DFT results

With DFT-r2SCAN, we obtain for KCuAsO4 (I-4) an in-plane (ab) electron effective mass of 25 m_0 and a c-axis electron effective mass of 24 m_0. Calculations on Sr3Rh2Sn7 (Cmmm) with DFT-r2SCAN yield a Fermi-level density of states g(EF) in the presence of SOC of 0.52 per eV per atom. Calculations on orthorhombic Ca2LaRhPt2Pb3 (Amm2, No. 38) with DFT-r2SCAN yield a shortest Rh–Pb bond length of 2.82 Å, a shortest Pt–Pb bond length of 2.94 Å, a shortest La–Pt bond length of 3.03 Å and a shortest Ca–Pt bond length of 3.12 Å. Calculations on La4Sn2C (I4/mmm) with DFT-HSE06 yield a calculated Eg of 0.0 eV.